{"formula": "C3GaNb4", "sg": "#194", "xc": "r2SCAN meta-GGA", "shear modulus [GPa]": 150, "Young's modulus of elasticity [GPa]": 370, "ν": 0.23, "D_calc [g/cm3]": 7.69, "modulus of hydrostatic compression [GPa]": 231, "universal anisotropy index A^U": 0.09}
{"formula": "CoCuF6Ni", "sg": "#15", "xc": "r2SCAN+U", "first-order pressure coefficient of the electronic gap [meV/GPa]": -29.8, "theoretical dE_g/d ln V [eV]": 2.80, "fractional change in magnetic moment per fractional change in volume": 0.03, "modulus of hydrostatic compression [GPa]": 93.8}
{"formula": "Fe5Hf6Zn", "sg": "#71", "xc": "r2SCAN meta-GGA", "mean net atomic charge of Hf from Bader analysis [e]": 1.26, "mean net atomic charge of Fe from Bader analysis [e]": -1.32, "mean net atomic charge of Zn from Bader analysis [e]": -0.94}
{"formula": "PdSSc3", "sg": "#63", "xc": "r2SCAN meta-GGA", "reflectance at 450 nm [%]": 30, "reflectance at 550 nm [%]": 40, "reflectance at 633 nm [%]": 51, "reflectance at 650 nm [%]": 52}
{"formula": "C6H4N3Cl", "sg": "#2", "xc": "r2SCAN+rVV10", "m_e* (9° from [1−11]) [m_0]": 3.8, "m_e* (6° from [11−1]) [m_0]": 6.9, "m_e* (6° from [1−1−1]) [m_0]": 16}
{"formula": "MgAg2Sn", "sg": "P4/mmm", "xc": "r2SCAN meta-GGA", "hyperbolic bandwidth [eV]": 0.00, "mean imaginary part of the interband dielectric function from 800 to 2500 nm": 27}
{"formula": "La2Cd2AsPO2", "sg": "P4mm", "xc": "r2SCAN meta-GGA", "m_h* (ab plane) [m_0]": 0.35, "hole effective mass along the c axis [m_0]": 1.7}
{"formula": "Cl6Cs2MgZn", "sg": "#166", "xc": "r2SCAN+rVV10", "average Bader volume of Cs [Å³]": 34.7, "average Bader volume of Mg [Å³]": 5.5, "average Bader volume of Zn [Å³]": 10.3, "average Bader volume of Cl [Å³]": 29.1}